DFT results

formula, symmetry, system, method, remark, specific surface energy [J/m²]
K2PdC2, P-3m1, (21-30) surface, r2SCAN, -, 0.4
FeCo3B4, "Pm, monoclinic", (012) surface plane, r2SCAN, -, 2.2
Ti2Ta4Nb5, "P-1, triclinic", (1-33) surface plane, r2SCAN, -, 2.4
PbMg8Be7Te16, "I-4, tetragonal", (100) surface plane, r2SCAN, -, 0.6
Cu2InSe3, "Cc, monoclinic", (13-3) surface plane, r²SCAN+rVV10, -, 0.6
Cd4TeSeS2, "I-42m, tetragonal", (001) surface plane, r²SCAN+rVV10, -, 0.6
NiGa3(NO2)4(NO3)16, "P1, triclinic", (001) surface plane, r²SCAN+rVV10, may be polar, 0.2
Y2CoNi5, "R3m, rhombohedral", (01-18) surface plane, r2SCAN, -, 1.8
β-LiAg, "Pm-3m, cubic", (111) surface plane, r2SCAN, -, 0.8
K6PdSi2, R-3m, (01-15) surface, r2SCAN, -, 0.2
Mn5Ga3, "P4/mmm, tetragonal", (112) surface plane, r2SCAN, -, 1.3
K3BrCl2, "P-3m1, trigonal", (10-13) surface plane, r2SCAN, -, 0.2